Sc₂W₂C₃ in P1̄, Ta_W, on 1 of 10 sublattice sites | r²SCAN | lattice constant a 3.188 Å | unit-cell parameter b 5.457 Å | lattice parameter c 5.703 Å | average distance from the impurity site to the 4 nearest atoms 2.133 Å | lattice volume change on a per-atom basis 0.328 %
GeSi₅C₅Sn in P3, Al_Si (site 1 of 3), on 1 of 15 sublattice sites | r²SCAN | lattice constant a 5.683 Å | lattice parameter c 5.446 Å | average distance from the impurity site to the 3 nearest atoms 2.003 Å | lattice volume change on a per-atom basis 0.679 %
Cd₂STe in Pm, Li_Cd (site 4 of 6), on 1 of 12 sublattice sites | r²SCAN | lattice constant a 7.571 Å | unit-cell parameter b 4.288 Å | lattice parameter c 10.89 Å | average distance from the impurity site to the 4 nearest atoms 2.649 Å | lattice volume change on a per-atom basis -2.217 %
WSi₂C₃ in I4̄m2 | r²SCAN | lattice constant a 3.110 Å | lattice parameter c 14.02 Å | D_calc 6.763 g cm⁻³ | mean distance to the closest neighbouring atom 1.921 Å | minimum atomic pair distance r_min 1.894 Å
Fe2O3 in R-3c, Co substituting for Fe, 1 in 16 | r²SCAN | lattice constant a 4.921 Å | lattice parameter c 13.46 Å | average distance from the impurity site to the 6 nearest atoms 1.926 Å | lattice volume change on a per-atom basis 8.904 %
Y₂Sc₃AlN₆ in C2, Hf_Sc (site 2 of 3), on 1 of 9 sublattice sites | r²SCAN | lattice constant a 5.638 Å | unit-cell parameter b 9.738 Å | lattice parameter c 5.602 Å | average distance from the impurity site to the 6 nearest atoms 2.232 Å | lattice volume change on a per-atom basis -0.059 %
Ti₈In₂C₃N₃ in P3̄m1 | r²SCAN | lattice constant a 3.073 Å | lattice parameter c 23.86 Å
La₂Pd₃ZnSn₄ in C222, Sb_Sn (site 1 of 3), on 1 of 12 sublattice sites | GGA-PBEsol | lattice constant a 6.389 Å | unit-cell parameter b 6.393 Å | lattice parameter c 10.88 Å | average distance from the impurity site to the 4 nearest atoms 2.652 Å | lattice volume change on a per-atom basis 0.214 %
Ca5CoO6 in C2/m | r²SCAN | lattice constant a 5.754 Å | unit-cell parameter b 9.995 Å | lattice parameter c 5.750 Å
IrSnSe in P2₁/c, In_Sn, on 1 of 12 sublattice sites | r²SCAN | lattice constant a 6.435 Å | unit-cell parameter b 6.387 Å | lattice parameter c 6.462 Å | average distance from the impurity site to the 4 nearest atoms 2.737 Å | lattice volume change on a per-atom basis 0.102 %
CsBeCl₃ in C2/m, Se_Cl (3-fold site), on 1 of 18 sublattice sites | HSE | lattice constant a 11.70 Å | unit-cell parameter b 9.014 Å | lattice parameter c 5.759 Å | average distance from the impurity site to the 2 nearest atoms 2.253 Å | lattice volume change on a per-atom basis 0.642 %
Ti2Pd2GaSb in I-42d, Nb substituting for Ti, 12.5% Nb | r²SCAN | lattice constant a 6.076 Å | lattice parameter c 12.14 Å | average distance from the impurity site to the 10 nearest atoms 2.882 Å | lattice volume change on a per-atom basis 0.465 %
In₃AsSSe₂ in Pmn2₁ | r²SCAN | lattice constant a 4.144 Å | unit-cell parameter b 16.66 Å | lattice parameter c 5.939 Å
RhAg₈ in I4/mmm | r²SCAN | lattice constant a 8.595 Å | lattice parameter c 4.098 Å | D_calc 10.60 g cm⁻³ | mean distance to the closest neighbouring atom 2.833 Å | minimum atomic pair distance r_min 2.823 Å
NiSe in R3̄m, Cu_Ni, on 1 of 14 sublattice sites | r2SCAN+D3(BJ) | lattice constant a 3.674 Å | lattice parameter c 18.15 Å | average distance from the impurity site to the 7 nearest atoms 2.465 Å | lattice volume change on a per-atom basis 0.494 %
Co2Ga2Ge in P-3m1, Si substituting for Ga, 1 in 12 | r²SCAN | lattice constant a 3.947 Å | lattice parameter c 4.887 Å | average distance from the impurity site to the 11 nearest atoms 2.606 Å | lattice volume change on a per-atom basis -0.691 %
Nb₃B₂ in P4/mbm, S_B, on 1 of 12 sublattice sites | r²SCAN | lattice constant a 6.233 Å | lattice parameter c 3.317 Å | avg. dopant–NN distance 2.169 Å | lattice volume change on a per-atom basis 1.519 %
LaCu₂SnSb in P4/nmm | r²SCAN | lattice constant a 4.476 Å | lattice parameter c 10.75 Å | D_calc 7.811 g cm⁻³ | mean distance to the closest neighbouring atom 2.751 Å | minimum atomic pair distance r_min 2.530 Å
Sc₂In₂GaN₅ in Immm | r²SCAN | lattice constant a 3.176 Å | unit-cell parameter b 4.566 Å | lattice parameter c 15.91 Å
Ba₂LaN₂ in C2/m | r2SCAN+D3(BJ) | lattice constant a 6.633 Å | unit-cell parameter b 3.827 Å | lattice parameter c 10.90 Å | D_calc 5.416 g cm⁻³ | mean distance to the closest neighbouring atom 2.674 Å | mean nearest-neighbour (NN) distance of barium for a coordination number of 3 2.687 Å
BaPd3Ge in Imma, Ga substituting for Ge, 1 in 6 | r²SCAN | lattice constant a 5.756 Å | unit-cell parameter b 9.352 Å | lattice parameter c 8.099 Å | average distance from the impurity site to the 6 nearest atoms 2.532 Å | lattice volume change on a per-atom basis 0.034 %
Nb₂W₂S₅Te₃ in P3m1, Bi_Nb (site 2 of 2), on 1 of 6 sublattice sites | r2SCAN+D3(BJ) | lattice constant a 3.378 Å | lattice parameter c 26.34 Å | average distance from the impurity site to the 3 nearest atoms 2.670 Å | lattice volume change on a per-atom basis 1.721 %
NbCu₂Zn₃ in P4/mmm, Sn_Zn (14-fold site), on 1 of 12 sublattice sites | r²SCAN | lattice constant a 2.907 Å | lattice parameter c 9.891 Å | average distance from the impurity site to the 14 nearest atoms 2.783 Å | lattice volume change on a per-atom basis 2.676 %
HfNiAl₅ in P4/mmm, Ti_Hf, on 1 of 4 sublattice sites | r²SCAN | lattice constant a 4.085 Å | lattice parameter c 6.605 Å | average distance from the impurity site to the 12 nearest atoms 2.837 Å | lattice volume change on a per-atom basis -1.049 %
In₂Ga₂PAs₃ in Pm, Mg_Ga (next to 3 As and 1 P), dopant: Mg, 12.5% | r²SCAN | lattice constant a 5.848 Å | unit-cell parameter b 4.117 Å | lattice parameter c 8.302 Å | average distance from the impurity site to the 4 nearest atoms 2.555 Å | lattice volume change on a per-atom basis 0.893 %
MgAu₃Cu in C2/c, Li_Mg, on 1 of 6 sublattice sites | r²SCAN | lattice constant a 4.704 Å | unit-cell parameter b 14.90 Å | lattice parameter c 4.696 Å | average distance from the impurity site to the 12 nearest atoms 2.806 Å | lattice volume change on a per-atom basis -0.975 %
stannite Cu₂CdGeTe₄, Bi_Te, dopant: Bi, 3.12% | r²SCAN | lattice constant a 6.182 Å | lattice parameter c 12.02 Å | average distance from the impurity site to the 4 nearest atoms 2.695 Å | lattice volume change on a per-atom basis 0.175 %
Zr5Te4 in I4/m, Ta substituting for Zr (12-fold site), 4% Ta | r²SCAN | lattice constant a 10.82 Å | lattice parameter c 3.883 Å | average distance from the impurity site to the 12 nearest atoms 3.102 Å | lattice volume change on a per-atom basis -0.598 %
double perovskite Sr₂AlNbO₆, Ni_Nb, on 1 of 4 sublattice sites | r²SCAN | lattice constant a 7.736 Å | average distance from the impurity site to the 6 nearest atoms 1.901 Å | lattice volume change on a per-atom basis -1.970 %
InAsS₃Se in P1 | HSE | lattice constant a 5.893 Å | unit-cell parameter b 6.010 Å | lattice parameter c 6.289 Å | D_calc 3.616 g cm⁻³ | mean distance to the closest neighbouring atom 2.247 Å | mean nearest-neighbour (NN) distance of arsenic for a coordination number of 4 2.206 Å
InGaSb₂ in Pmn2₁ | r²SCAN | lattice constant a 4.482 Å | unit-cell parameter b 17.94 Å | lattice parameter c 6.348 Å | D_calc 5.571 g cm⁻³ | mean distance to the closest neighbouring atom 2.701 Å | minimum atomic pair distance r_min 2.654 Å
RhPtCu₂ in Cm, Al_Pt, on 1 of 9 sublattice sites | r²SCAN | lattice constant a 4.626 Å | unit-cell parameter b 2.671 Å | lattice parameter c 8.687 Å | average distance from the impurity site to the 12 nearest atoms 2.646 Å | lattice volume change on a per-atom basis -0.481 %